{"formula": "BaSb3", "sg": "C2/m", "case": "r2SCAN structure, axes c < b < a", "xc": "HSE06 + Boltzmann transport with a constant mean free path", "remark": "not checked against measurements; without dispersion, so weakly bound layers or chains may lie too far apart; its Fermi surface is small, so slight doping could change this greatly", "transverse orbital magnetoresistance Δρ/ρ at Bλ = 100 T nm (averaged over three axes) [%]": 3.6, "transverse orbital magnetoresistance Δρ/ρ at Bλ = 1000 T nm (averaged over three axes) [%]": 130, "orbital Δρ/ρ (B ∥ I, three-axis average, Bℓ = 100 T nm) [%]": 1.6, "orbital Δρ/ρ (B ∥ I, three-axis average, Bℓ = 1000 T nm) [%]": 14}
{"formula": "strontium-doped tetragonal Hf₀.₅Zr₀.₅O₂ (space group P42/nmc) with Sr on 3.12% of its cation sites and compensating vacancies on 1.56% of its O sites", "case": "in-plane lattice fixed to the polar phase's (001) plane at -2% biaxial strain, most stable orientation of this phase, one Zr₁₆Hf₁₅SrO₆₃ special quasirandom structure", "xc": "r²SCAN+rVV10", "Born effective charge Z* of Sr (average) [e]": 2.63, "Born effective charge Z* of Hf (average) [e]": 5.27, "Born effective charge Z* of Zr (average) [e]": 5.39, "Born effective charge Z* of O (average) [e]": -2.66}
{"formula": "substitutional Cl at the O site in a-InGaZnO with In:Ga:Zn = 10:1:1", "case": "averaged over sites, Fermi level at EC, chemical potentials from ½Cl₂ and ½O₂", "xc": "HISS", "remark": "a learned potential made the glass; not checked against measurements; the sites that gave a value needn't be typical; some sites trap no further electrons; some of its traps are shallow in r2SCAN, and may ionise in a larger cell", "E^f (q = -1) [eV]": 2.81}
{"formula": "gaseous TiCl3Br", "case": "name: bromotrichlorotitanium", "xc": "binary-encounter-Bethe (BEB) theory on Hartree-Fock orbitals with an ωB97M-V threshold", "remark": "not checked against measurements; Hartree-Fock's electronic state may differ from DFT's", "peak electron-impact TICS [Å²]": 15.4, "electron impact energy at maximum σ_ion [eV]": 71}